Mg5Sc3 [Cmmm], neutral Sc vacancy (8-fold site), 32-atom cell, Mg-rich / DFT-PBEsol / ΔEf: 1.0 eV
AuGaTe2 [P1], neutral Te vacancy (site 4 of 4), 32-atom cell, from the pure elements / BLYP (remark: doubtful: it includes the strain energy of another functional's geometry) / ΔEf: 0.5 eV
Ga2Au4Mg2Sr3 [P-3m1], neutral antisite Ga on the Mg sublattice, 33-atom cell, from the pure elements / DFT-r2SCAN / ΔEf: 0.2 eV
half-Heusler PtYbSb, neutral antisite Yb on the Pt sublattice, 24-atom cell, from the pure elements / DFT-PBEsol / ΔEf: 2.6 eV
Al5GaIn2N8 [Cm], neutral native Ga interstitial, 32-atom cell, from the pure elements / DFT-r2SCAN / ΔEf: 7.8 eV
PdPtSn [P31m], neutral Sn vacancy (next to 3 Pd and 6 Pt), 27-atom cell, from the pure elements / DFT-r2SCAN / ΔEf: 2.4 eV
Nb2SSeTe2 [P3m1], neutral antisite Se on the Te sublattice (site 1 of 2), 24-atom cell, from the pure elements / r2SCAN+rVV10 (remark: doubtful: it includes the strain energy of another functional's geometry) / ΔEf: -0.9 eV
Sn2Pt2NbSc [Pmn2_1], neutral antisite Sn on the Pt sublattice (next to 1 Nb, 3 Sc and 4 Sn), 24-atom cell, from the pure elements / DFT-PBEsol / ΔEf: 5.2 eV
SnSrK2Br6 [R3], neutral native K interstitial, 30-atom cell, from the pure elements / r2SCAN+D3(BJ) (remark: doubtful: it includes the strain energy of another functional's geometry) / ΔEf: -0.5 eV
Zr3MgN [Pmmm], neutral antisite Zr on the Mg sublattice, 30-atom cell, from the pure elements / MACE-MPA-0 (machine-learned potential) / ΔEf: 0.0 eV
Sc2Y3 [R-3m], neutral Y vacancy (next to 3 Sc and 9 Y), 35-atom cell, Y-rich / SOGGA11 (remark: doubtful: it includes the strain energy of another functional's geometry) / ΔEf: 1.1 eV
Si5C3 [P3m1], neutral C vacancy (site 2 of 3), 32-atom cell, Si-rich / DFT-r2SCAN / ΔEf: -0.9 eV
YLa2MgO [P4/mmm], neutral antisite Y on the Mg sublattice, 40-atom cell, from the pure elements / DFT (LDA) (remark: doubtful: it includes the strain energy of another functional's geometry) / ΔEf: 0.3 eV
AuBa2Sb [P4/mmm], neutral Au vacancy, 32-atom cell, from the pure elements / optB88-vdW (remark: doubtful: it includes the strain energy of another functional's geometry) / ΔEf: 1.1 eV
Zn2AgLa [Fm-3m], neutral La vacancy, 32-atom cell, from the pure elements / DFT-r2SCAN (remark: doubtful) / ΔEf: 0.9 eV
TiTaCo3Cu [R3m], neutral Ti-on-Ta antisite, 24-atom cell, from the pure elements / optB88-vdW (remark: doubtful: it includes the strain energy of another functional's geometry) / ΔEf: -0.3 eV